Simulation summary

orthorhombic As3Cd2Cs4Mg2Sb (Fmm2)
functional: hybrid DFT (HSE06)
remark: doubtful: it includes the strain energy of another functional's geometry
energy of mixing ΔE_mix (reference states: Cs2MgCdAs2 and Cs2MgCdSb2, both in space group P-4m2): 9.145 meV per atom

orthorhombic AsCdCs2MgSb (I212121)
functional: DFT (LDA)
energy of mixing ΔE_mix (reference states: Cs2MgCdAs2 and Cs2MgCdSb2, both in space group P-4m2): 11.23 meV per atom